With PET-MAD-S 1.6 (machine-learned potential), we obtain for Ba4SbTe2I (space group I4/mmm) an arithmetic mean of the Voigt and Reuss shear moduli of 16.27 GPa, a modulus of elasticity (Hill average) of 40.57 GPa, an elastic constant C11 of 69.43 GPa, an elastic constant C12 of 7.89 GPa, an elastic constant C13 of 7.75 GPa and an elastic constant C33 of 55.85 GPa.